Simulation summary

Task: estimate the DFT (r2SCAN) result for Ti₂Ni₂GaBi [I-42d, tetragonal] (at 600 kelvin).
Answer: cubic anharmonic force as a percentage of the harmonic force at classical thermal displacements 20, 4ph percentage of the scattering rate of heat-carrying modes 5 and 100 × κ_C/(κ_P + κ_C) 5